1. Zr substituting for one Rh atom at a depth of 1.2 Å in Rh(110): BEEF-vdW on rescaled rev-vdW-DF2 geometries (remark: the same calculation in rev-vdW-DF2 missed its lab check on pure metals) substitution energy of Zr for Rh relative to bulk Zr and bulk Rh -2.66 eV, E_seg (vs. equivalent site 5.2 Å deep, negative when this site is preferred) -0.38 eV
2. rhombohedral Bi₂Se₃ [R3̄m], Ta at an interstitial site (Taᵢ): DD-RSH-CAM (remark: this charge state isn't settled) nearest-neighbour Ta–Se distance, charge state +5 2.58 Å, nearest-neighbour Ta–Se distance, charge state +4 2.59 Å, nearest-neighbour Ta–Se distance, charge state +3 2.62 Å